DFT results

| formula | symmetry | system | theory | remark | result |
|---|---|---|---|---|---|
| GaAlSb2 | P-4m2 | Sn on Sb's site, an ordered alloy, with the pure elements as reservoirs | HSE06 | not checked against measurements | formation energy for EF in the middle of the band gap 0.92 eV; favored charge state for the Fermi level at the gap center -1 e; defect formation energy at the valence band maximum (q = 0) 1.36 eV; defect formation energy at the valence band maximum (q = -1) 1.46 eV |
| non-crystalline In–Ga–Zn oxide with [In]:[Ga]:[Zn] = 2:1:3 | - | O atom (of a hydroxyl; neighbours Zn at 2.02 Å (which has 5 O), In at 2.17 Å (6 O), Zn at 2.18 Å (5 O); H at 0.981 Å; 0.98 Å from the defect) at interstitial H (charge +1; as a hydroxyl; nearest metals Zn at 2.4 Å, Ga at 2.4 Å, In at 2.4 Å, Zn at 2.6 Å and In at 2.7 Å) | LAK on r2SCAN geometries | such values missed their lab check; a learned potential made the glass; includes a lasting rearrangement of the glass | C_Q (e²qQ/h) of ¹⁷O -5.12 MHz; asymmetry parameter η of the electric field gradient tensor 0.62 |
| Sb2Te3 | - | recoiling Te atom, tetradymite structure, bonded to 6 Sb, 140-atom cell at 0 K, at r2SCAN+rVV10's lattice, kicked about 3° off the line of one of its bonds, towards that neighbour, 3° from pointing at a bonded neighbour, 132° from the c axis, on a line that passes 0.2 Å from the Sb atom 3.2 Å ahead, one trajectory after a recoil of 9.09 eV | r2SCAN molecular dynamics | - | distance of the primary knock-on atom (PKA) from its initial position at 79.18 fs 1.09 Å; distance of the primary knock-on atom (PKA) from its initial position at 118.41 fs 0.65 Å; distance of the primary knock-on atom (PKA) from its initial position at 176.56 fs 0.17 Å; distance of the primary knock-on atom (PKA) from its initial position at 266.56 fs 0.48 Å; distance of the primary knock-on atom (PKA) from its initial position at 394.06 fs 0.32 Å; distance of the primary knock-on atom (PKA) from its initial position at 589.06 fs 0.43 Å |
| zinc-blende ZnSe | F-43m | Ti on Zn's site, in its lowest form at each charge | DD-r2SCAN | not checked against measurements | diagonal component of the isotropic elastic dipole tensor, P11 = P22 = P33 (charge state 0, positive for lattice expansion) 3.8 eV |